Q: What does DFT (PBEsol) give for alpha-cristobalite SiO2 (space group P41212)?
A: The energy per atom referenced to the P43212 structure is 0.00 meV per atom.